- trigonal ErHoCF2 (P3m1, #156): r2SCAN shifted to the HSE06 gap index of refraction at 589 nm for light polarized perpendicular to the c-axis 3.26, real part of the refractive index for E ∥ c at 589 nm 2.48
- monoclinic C10H8I2N2Zn (C2/c, #15): r2SCAN+rVV10 shifted to the HSE06 gap principal index of refraction at λ = 589 nm with vibration direction 61° from c 1.75, n_b(589 nm) 1.97, refractive index at 589 nm for light polarized at 22° to a 2.10
- rhombohedral Sm2SiAt2 (R-3m, #166): r2SCAN+rVV10 shifted to the HSE06 gap index of refraction at 589 nm for light polarized perpendicular to the c-axis 1.78, real part of the refractive index for E ∥ c at 589 nm 3.24
- C4H8N2O4 (Pbca): r2SCAN+rVV10 shifted to the HSE06 gap a-axis refractive index at 589 nm 1.56, n_b(589 nm) 1.59, real part of the refractive index for E ∥ c at 589 nm 1.75
- monoclinic SnNaBrCl2 (P21/m, #11): r2SCAN+rVV10 shifted to the HSE06 gap refractive index at 589 nm for light polarized at 6° to a 2.08, n_b(589 nm) 2.16, index of refraction at 589 nm almost perpendicular to the ab-plane 2.19
- perovskite bismuth indate (Pna21, #33): r2SCAN shifted to the HSE06 gap a-axis refractive index at 589 nm 2.36, n_b(589 nm) 2.39, real part of the refractive index for E ∥ c at 589 nm 2.32
- monoclinic AlBaCl5 (C2/c, #15): r2SCAN+rVV10 shifted to the HSE06 gap refractive index at 589 nm for light polarized at 19° to a 1.58, n_b(589 nm) 1.58, principal index of refraction at λ = 589 nm with vibration direction 47° from c 1.62
- monoclinic Bi2TmK3S6 (C2/m, #12): r2SCAN+rVV10 shifted to the HSE06 gap refractive index along c* at a wavelength of 589 nm 2.53, a-axis refractive index at 589 nm 2.84, n_b(589 nm) 2.84
- Ca5BC4Cl3 (Cmcm): r2SCAN shifted to the HSE06 gap a-axis refractive index at 589 nm 2.09, n_b(589 nm) 2.12, real part of the refractive index for E ∥ c at 589 nm 2.71
- monoclinic Sc2YCs3Se6 (C2/m, #12): r2SCAN+rVV10 shifted to the HSE06 gap refractive index along c* at a wavelength of 589 nm 2.45, n_b(589 nm) 2.60, a-axis refractive index at 589 nm 2.60
- rhombohedral La2SiCl2 (R-3m, #166): r2SCAN+rVV10 shifted to the HSE06 gap index of refraction at 589 nm for light polarized perpendicular to the c-axis 2.06, real part of the refractive index for E ∥ c at 589 nm 3.26
- LiTlHgS2 (C2/m): r2SCAN+rVV10 shifted to the HSE06 gap principal index of refraction at λ = 589 nm with vibration direction 8° from c 2.77, refractive index at 589 nm for light polarized almost perpendicular to the bc plane 3.09, n_b(589 nm) 3.23
- monoclinic Ba3S4Br2 (C2/c, #15): r2SCAN+rVV10 shifted to the HSE06 gap principal index of refraction at λ = 589 nm with vibration direction 36° from c 2.03, n_b(589 nm) 2.14, refractive index at 589 nm for light polarized at 49° to a 2.19
- orthorhombic NiTl2I2Cl2 (Fmmm, #69): r2SCAN+U+rVV10 shifted to the HSE06 gap a-axis refractive index at 589 nm 2.22, n_b(589 nm) 2.65, real part of the refractive index for E ∥ c at 589 nm 2.40
- triclinic C23H14O (P-1, #2): r2SCAN+rVV10 shifted to the HSE06 gap refractive index at 589 nm for light polarized at 43° to a 1.73, principal index of refraction at λ = 589 nm with vibration direction 43° from c 2.19, refractive index at 589 nm in a direction 23° from the b axis 2.95
- Li2Cr(CO3)(PO4) (P21): r2SCAN+U shifted to the HSE06 gap n_b(589 nm) 1.63, refractive index at 589 nm for light polarized at 22° to a 1.66, principal index of refraction at λ = 589 nm with vibration direction 16° from c 1.76
- monoclinic Ir3Ta2MgSb3 (Cc, #9): r2SCAN shifted to the HSE06 gap n_b(589 nm) 4.61, refractive index at 589 nm for light polarized at 10° to a 4.61, index of refraction at 589 nm almost perpendicular to the ab-plane 4.71
- Rb3Ca2Br7 (I4/mmm): r2SCAN+rVV10 shifted to the HSE06 gap index of refraction at 589 nm for light polarized perpendicular to the c-axis 1.70, real part of the refractive index for E ∥ c at 589 nm 1.71
- Li3Ca2MoO6 (C2/m): r2SCAN+U shifted to the HSE06 gap principal index of refraction at λ = 589 nm with vibration direction 27° from c 2.02, refractive index at 589 nm in a direction 50° from the b axis 2.05, refractive index at 589 nm in a direction 46° from the b axis 2.09
- monoclinic CuNaKBr3 (P21/m, #11): r2SCAN+rVV10 shifted to the HSE06 gap principal index of refraction at λ = 589 nm with vibration direction 5° from c 1.76, refractive index at 589 nm for light polarized almost perpendicular to the bc plane 1.77, n_b(589 nm) 1.79
- C14H14F6N2O6S2 (P-1): r2SCAN+rVV10 shifted to the HSE06 gap refractive index at 589 nm in a direction 17° from the b axis 1.51, principal index of refraction at λ = 589 nm with vibration direction 38° from c 1.74, refractive index at 589 nm for light polarized at 51° to a 1.79
- monoclinic CaGe2NbO7 (C2, #5): r2SCAN shifted to the HSE06 gap refractive index at 589 nm for light polarized at 18° to a 2.03, n_b(589 nm) 2.17, principal index of refraction at λ = 589 nm with vibration direction 28° from c 2.33
- monoclinic InBi2YO6 (P21/c, #14): r2SCAN shifted to the HSE06 gap n_b(589 nm) 2.33, principal index of refraction at λ = 589 nm with vibration direction 48° from c 2.35, refractive index at 589 nm for light polarized at 14° to a 2.38
- orthorhombic AlZnON (Pca21, #29): r2SCAN shifted to the HSE06 gap a-axis refractive index at 589 nm 2.11, n_b(589 nm) 1.97, real part of the refractive index for E ∥ c at 589 nm 2.12
- orthorhombic CuK2Cl2F2 (Cmce, #64): r2SCAN shifted to the HSE06 gap a-axis refractive index at 589 nm 1.68, n_b(589 nm) 1.60, real part of the refractive index for E ∥ c at 589 nm 1.60
- monoclinic SrMg3P4O14 (P21/c, #14): r2SCAN shifted to the HSE06 gap refractive index at 589 nm for light polarized at 37° to a 1.61, n_b(589 nm) 1.62, principal index of refraction at λ = 589 nm with vibration direction 15° from c 1.63
- monoclinic HoTb2Rb3Te6 (C2/m, #12): r2SCAN+rVV10 shifted to the HSE06 gap refractive index along c* at a wavelength of 589 nm 2.57, n_b(589 nm) 2.84, a-axis refractive index at 589 nm 2.84
- monoclinic CuAgCl4 (C2/c, #15): r2SCAN+rVV10 shifted to the HSE06 gap a-axis refractive index at 589 nm 0.71, refractive index along c* at a wavelength of 589 nm 1.81, n_b(589 nm) 2.61
- C8H16N6NiO4 (P21/c): r2SCAN+rVV10 shifted to the HSE06 gap refractive index at 589 nm for light polarized at 57° to a 1.59, n_b(589 nm) 1.70, principal index of refraction at λ = 589 nm with vibration direction 17° from c 1.72
- AuScS2 (R3m): r2SCAN shifted to the HSE06 gap index of refraction at 589 nm for light polarized perpendicular to the c-axis 3.35, real part of the refractive index for E ∥ c at 589 nm 3.78
- orthorhombic SrRbCs2F5 (Immm, #71): r2SCAN shifted to the HSE06 gap a-axis refractive index at 589 nm 1.47, n_b(589 nm) 1.46, real part of the refractive index for E ∥ c at 589 nm 1.47
- orthorhombic PuHgCsS3 (Cmcm, #63): r2SCAN+rVV10 shifted to the HSE06 gap a-axis refractive index at 589 nm 2.55, n_b(589 nm) 2.25, real part of the refractive index for E ∥ c at 589 nm 2.63